Computed values

Compound & Space group & Functional & Remark & ω$_{max}$(Γ) [1/cm] \\
\hline
monoclinic CdSbSe$_2$Cl & C2/m & MACE-MPA-0 (machine-learned potential) & without LO-TO splitting & 206 \\
monoclinic Ta$_3$W$_2$ & C2/m & PBEsol & without LO-TO splitting & 201 \\
rhombohedral Ti$_2$PtAl$_3$ & R-3m & MACE-MPA-0 (machine-learned potential) & without LO-TO splitting & 417 \\
trigonal GePbC$_2$ & P3m1 & PET-OMat-S (machine-learned potential) & without LO-TO splitting & 991 \\
trigonal In$_2$AlN$_2$Sb & P3m1 & PET-OMAD-S (machine-learned potential) & without LO-TO splitting & 740 \\
rhombohedral ZnAs$_2$Te & R3m & PBEsol+D3 & without LO-TO splitting & 267 \\
orthorhombic CaNiSi$_3$ & Cmmm & PET-OMat-S (machine-learned potential) & without LO-TO splitting & 462 \\
orthorhombic CrPd$_3$As$_2$ & Ibam & PET-OMat-S (machine-learned potential) & without LO-TO splitting & 296 \\
trigonal CrMoSi$_2$C$_4$ & P3m1 & PET-OMat-S (machine-learned potential) & without LO-TO splitting & 776 \\
tetragonal CuAlOTe & P4/nmm & PBEsol & without LO-TO splitting & 599 \\
rhombohedral MgV$_2$TaO$_6$ & R3 & CHGNet 0.3.0 (machine-learned potential) & without LO-TO splitting & 597 \\
trigonal In$_2$Al$_4$As$_5$P & P3m1 & PET-MAD-S 1.6 (machine-learned potential) & without LO-TO splitting & 432 \\
ScHfTaO6 & P-31c & PBEsol & without LO-TO splitting & 740 \\
trigonal KAcFeH$_6$ & P3m1 & PET-OMat-S (machine-learned potential) & without LO-TO splitting & 1629 \\
tetragonal Zr$_2$VReGe$_2$ & P-4m2 & r2SCAN & without LO-TO splitting & 303 \\
rhombohedral KMnBr$_6$ & R-3 & PET-OMat-S (machine-learned potential) & without LO-TO splitting & 235 \\